r²SCAN-L gives Hf₂TiCN₂ in I4/mmm a formation energy of -1.65 eV per atom.

rev-vdW-DF2 predicts that ordered Zr₀.₅Ti₀.₅S₂ in P3̄m1 (ε_biax = -0.75% in the (0001) plane) has an energy relative to the unstrained cell of 1.217 meV/atom and a mean in-plane stress, positive in tension of -1.253 GPa.

r²SCAN+rVV10 predicts that TiCoAgCu in P4mm has a volume of 13.6 Å³ per atom.

r2SCAN gives ordered Cu₂ZnSiSe₂.₅S₁.₅ in P1 (+4.5% shear, axes [001] and [100]) (remark: doubtful) a static dielectric constant of 9.7.

PBEsol predicts that Ca₂N₂S in C2/c (+1.6% axial strain along [010] at fixed cross-section) has a lowest optical phonon at the zone centre (negative if imaginary) of 91.39 cm⁻¹.

rev-vdW-DF2 gives GaS in R3̄m an energy relative to the R3m structure of 4.93 meV/atom.

r2SCAN gives Sr₂GeO₄ in I4/mmm (ε_biax = -1% in the (001) plane) a strain normal to the (001) plane of 0.700 %.

HSE06 gives HfTi₃CN₃ in Pm3̄m (in the HfZr₃CN₃ lattice) a density of states within about 0.2 eV of the Fermi level of 0.379 states/eV per atom.